DFT results

Within r2SCAN+rVV10, magnesium nickel arsenide (MgNi$_{5}$As$_{4}$) [P$\bar{3}$m1, No. 164] is found to have a calculated density of 6.90 g/cm³, an E$_{hull}$ (compound itself excluded from the hull) of 152 meV per atom, a cohesive energy of 4.10 eV/atom and a D(E$_{F}$) of 0.55 per eV per atom.
Within r2SCAN, the (201) surface of SrAs3 [C2/m] is found to have a surface formation energy of 0.56 J/m2.
Within r2SCAN+U, NiVO3 [Cc] is found to have a K$_{0}$ of 198 GPa.
Within r2SCAN+rVV10, indium gallium sulfide (InGa$_{3}$S$_{6}$) [P2$_{1}$, No. 4] is found to have a calculated density of 3.83 g/cm³, an E$_{hull}$ (compound itself excluded from the hull) of 13 meV per atom and a cohesive energy of 3.82 eV/atom.
Within r2SCAN+U+rVV10, Ba$_{4}$MoO$_{12}$RuScZn [Pmmn, No. 59] is found to have a calculated density of 6.55 g/cm³ and an E$_{hull}$ (compound itself excluded from the hull) of 3 meV per atom.
Within r2SCAN+rVV10, LiCl [I-43d] is found to have a formation energy of -2.05 eV/atom. Measurements on LiCl (cubic, Fm-3m) find a formation enthalpy of -408.4 kJ/mol (298 K).
the Ca-La-Mn-Bi compound Ca$_{3}$LaMnBi$_{5}$ [Pmm2, No. 25] was studied in r2SCAN, where its maximum local magnetic moment equals 4.28 Bohr magnetons, its μ_0M_s equals 0.01 T, its abs(P(E$_{F}$)) equals 16 % and its energy change from FM to the most stable non-FM ordering equals -221 meV per magnetic atom.
Within r2SCAN, Cu23BeAl8 [Fm-3m] is found to have a calculated density of 7.30 g/cm³, a cohesive energy of 4.00 eV/atom and a D(E$_{F}$) of 0.24 per eV per atom.
tungsten germanide (W$_{5}$Ge$_{3}$) [I4/mcm, No. 140] was studied in r2SCAN, where its formation energy equals 0.23 eV/atom.
the W-Bi compound WBi [P$\bar{3}$m1, No. 164] was studied in r2SCAN+rVV10, where its V/N equals 25.7 Å³ per atom.
Within r2SCAN+U, with Gd³⁺ and U = 5 eV, gadolinium protactinium oxide (GdPaO$_{4}$) [R$\bar{3}$m, No. 166] (U: 5, valence: 3) (remark: with that U on Gd alone) is found to have a highest filled 4f level in r2SCAN+U of -4.6 eV and an energy position of the first unoccupied 4f state from r²SCAN+U of 7.3 eV.
the Ti-W-Ni compound Ti$_{2}$W$_{3}$Ni [P4/mmm, No. 123] was studied in BEEF-vdW, where its calculated energy gap equals 0.00 eV.
Within r2SCAN, the (20$\bar{1}$) surface plane of rubidium titanium telluride (RbTiTe$_{2}$) [C2/m, No. 12] is found to have a VBM depth below vacuum of 4.08 eV.
CCr$_{2}$Si$_{2}$Th (102) [P4/mmm, No. 123] was studied in r2SCAN, where its vacuum work function equals 3.80 eV.
calcium iron ruthenium oxide (CaFeRuO$_{4}$) [P2$_{1}$/c, No. 14] was studied in r2SCAN+U, where its formation energy equals -1.96 eV/atom.
barium titanium selenide (BaTi$_{2}$Se$_{5}$) [P2$_{1}$/m, No. 11] was studied in r2SCAN, where its formation energy equals -1.56 eV/atom.
AlF [P4/mmm] was studied in r2SCAN, where its net magnetic moment μ equals 0.00 Bohr magnetons per atom.
Within r2SCAN+U, FeInHf2O6 [P21/c] is found to have a maximum local magnetic moment of 3.28 Bohr magnetons and an energy change from FM to the most stable non-FM ordering of -63 meV per magnetic atom.
the Zr-Zn-Sn compound Zr$_{2}$Zn$_{2}$Sn [P6$_{3}$/mmc, No. 194] was studied in r2SCAN, where its V/N equals 20.8 Å³ per atom.
gadolinium uranium hafnium oxide (Gd$_{2}$UHfO$_{8}$) [Pmm2, No. 25] was studied in r2SCAN, where its formation energy equals -3.65 eV/atom.
iron aluminum vanadium oxide (Fe$_{2}$AlVO$_{6}$) [R3, No. 146] was studied in r2SCAN+U, where its rigidity modulus equals 93 GPa and its Young's modulus (Y) equals 244 GPa.
Within r2SCAN, BaFe2GeSe6 [P1] is found to have a formation energy of -0.78 eV/atom.
calcium tin tantalum oxide (CaSn$_{3}$Ta$_{2}$O$_{12}$) [P2/c, No. 13] was studied in r2SCAN+rVV10, where its formation energy equals -2.62 eV/atom.
AgCdITe [P3m1, No. 156] was studied in QSGW, where its calculated energy gap equals 2.62 eV.